{"compound": "La2Pd4Ga3Si", "space_group": "C222", "method": "r2SCAN", "cell parameter a [Å]": 6.193, "unit cell dimension b [Å]": 6.248, "cell parameter along the c axis [Å]": 9.981}
{"compound": "MnFeS3", "space_group": "P21/m", "method": "PBEsol", "cell parameter a [Å]": 5.684, "unit cell dimension b [Å]": 3.233, "cell parameter along the c axis [Å]": 7.859, "density [g/cm3]": 4.859, "mean nearest-neighbor separation [Å]": 2.230, "angle between the a and c axes of the conventional cell [deg]": 101.7}
{"compound": "In4Se3S", "system": "2D sheet", "method": "r2SCAN", "cell parameter a [Å]": 3.997, "unit cell dimension b [Å]": 6.920, "mean nearest-neighbor separation [Å]": 2.605, "distance between the outermost atomic planes [Å]": 5.367, "average bond length from Se to its 3 closest atoms [Å]": 2.644}
{"compound": "Ta4NbC4", "space_group": "I4/m", "method": "r2SCAN", "cell parameter a [Å]": 6.993, "cell parameter along the c axis [Å]": 4.475, "density [g/cm3]": 13.12, "mean nearest-neighbor separation [Å]": 2.139, "separation of the closest pair of atoms [Å]": 2.128}
{"compound": "Ba3NiSb2O9", "space_group": "P-3m1", "system": "Bi_Sb, site fraction 1/4", "method": "r2SCAN", "cell parameter a [Å]": 5.791, "cell parameter along the c axis [Å]": 7.151, "mean dopant–neighbour distance over the 6 closest atoms [Å]": 2.215, "lattice volume change on a per-atom basis [%]": 2.058}
{"compound": "In4HgTe3", "space_group": "P2/c", "system": "Bi_Te (site 2 of 3), site fraction 1/12", "method": "r2SCAN", "cell parameter a [Å]": 7.605, "unit cell dimension b [Å]": 8.816, "cell parameter along the c axis [Å]": 7.599, "mean dopant–neighbour distance over the 6 closest atoms [Å]": 3.118, "lattice volume change on a per-atom basis [%]": 0.006}
{"compound": "MnNi3", "space_group": "I4/mmm", "method": "r2SCAN", "remark": "not the ground state", "cell parameter a [Å]": 3.574, "cell parameter along the c axis [Å]": 7.050}
{"compound": "Ga8As3Sb5", "space_group": "Amm2", "method": "r2SCAN", "cell parameter a [Å]": 4.222, "unit cell dimension b [Å]": 8.444, "cell parameter along the c axis [Å]": 23.75}
{"compound": "Sc4GeTe4", "space_group": "C2/m", "system": "Bi_Te (4-fold site), site fraction 1/24", "method": "r2SCAN", "cell parameter a [Å]": 13.71, "unit cell dimension b [Å]": 4.074, "cell parameter along the c axis [Å]": 10.08, "mean dopant–neighbour distance over the 4 closest atoms [Å]": 2.944, "lattice volume change on a per-atom basis [%]": 0.026}
{"compound": "Sc6Se2S3", "space_group": "C2/m", "method": "r2SCAN", "cell parameter a [Å]": 6.401, "unit cell dimension b [Å]": 11.10, "cell parameter along the c axis [Å]": 6.507}
{"compound": "CdGaNO", "space_group": "Pca21", "method": "r2SCAN", "cell parameter a [Å]": 5.803, "unit cell dimension b [Å]": 6.920, "cell parameter along the c axis [Å]": 5.347}
{"compound": "PdNiAu2Sn6", "space_group": "P21/c", "method": "r2SCAN", "cell parameter a [Å]": 7.159, "unit cell dimension b [Å]": 6.487, "cell parameter along the c axis [Å]": 11.79, "density [g/cm3]": 9.621, "mean nearest-neighbor separation [Å]": 2.616, "angle between the a and c axes of the conventional cell [deg]": 126.7}
{"compound": "Sc6MnGa5", "space_group": "Immm", "system": "Mg_Sc (next to 6 Ga, 2 Mn and 6 Sc), site fraction 1/12", "method": "r2SCAN", "cell parameter a [Å]": 4.684, "unit cell dimension b [Å]": 6.578, "cell parameter along the c axis [Å]": 13.96, "mean dopant–neighbour distance over the 14 closest atoms [Å]": 3.019, "lattice volume change on a per-atom basis [%]": -0.379}
{"compound": "TaNiSi", "space_group": "P-62m", "system": "As_Si (next to 3 Ni and 6 Ta), dopant: As, 11.1%", "method": "r2SCAN", "cell parameter a [Å]": 6.155, "cell parameter along the c axis [Å]": 3.678, "mean dopant–neighbour distance over the 9 closest atoms [Å]": 2.558, "lattice volume change on a per-atom basis [%]": 0.576}
{"compound": "GaAl2N3", "space_group": "C2/m", "system": "O_N (site 1 of 4), site fraction 1/18", "method": "r2SCAN", "cell parameter a [Å]": 12.72, "unit cell dimension b [Å]": 2.910, "cell parameter along the c axis [Å]": 5.843, "mean dopant–neighbour distance over the 6 closest atoms [Å]": 2.129, "lattice volume change on a per-atom basis [%]": 1.677}
{"compound": "Ti4Rh3Co", "space_group": "P4/mmm", "method": "r2SCAN", "cell parameter a [Å]": 2.971, "cell parameter along the c axis [Å]": 13.04}